DFT results

Formula; Symmetry; Theory; Remark; Formation energy per atom [eV atom⁻¹]
SiGe2N4; P21/m; LDA; doubtful: it includes the strain energy of another functional's geometry; -0.8
Sn2Nb; I4/mmm; r²SCAN; -; -0.1
Sn4InPd2Au; P-3m1; HSE06; -; -0.3
AlGa3NSb3; Pmm2; r2SCAN+rVV10; doubtful: it includes the strain energy of another functional's geometry; -0.1